Calculated properties

Crystal & Symmetry & Functional & Result \\
\hline
BaCaTe2 & I41/amd & r2SCAN+rVV10 shifted to the HSE06 gap & calculated E_onset − E_g 0.43 eV; photon energy hν at the 10 per micron onset of direct absorption 3.11 eV; optical absorption coefficient for vertical transitions at a wavelength of 589 nm 0.00 per μm; ideal solar cell efficiency for a 0.5 μm thick absorber with direct absorption only 6.8 % \\
Ba2TbReO6 & Fm-3m & r²SCAN & CIELAB lightness L* 37; a* coordinate in CIELAB color space -4; b* -12; C* 12 \\
Ti2MoB2 & P4/mbm & r²SCAN & heat of formation -0.72 eV/atom \\
TlSrI3 & Cmcm & r2SCAN+rVV10 & distance between the nearest strontium and iodine atoms 3.23 angstrom; distance between the nearest thallium and iodine atoms 3.44 angstrom \\